Q: What does HISS give for V2Hf2C3 [C2/m]?
A: The density of states within about 0.2 eV of the Fermi energy is 0.254 states/eV per atom.

Task: estimate the PBEsol result for the (10-10) surface of La3Rh2AgIn3 [P-62m] (6.5 Å film) (remark: doubtful).
Answer: density of states within about 0.2 eV of the Fermi energy 0.713 states/eV per atom

Q: What does r²SCAN+D3(BJ) give for the PdRhAs (10-10) surface [P-62m] (11.1 Å slab)?
A: The density of states within about 0.2 eV of the Fermi energy is 0.377 states/eV per atom.

Q: What does BEEF-vdW give for rhombohedral EuOF?
A: The density of states within about 0.2 eV of the Fermi energy is 1.236 states/eV per atom, the spin polarization P close to the Fermi level is 100 % and the largest on-site spin moment is 6.043 Bohr magnetons.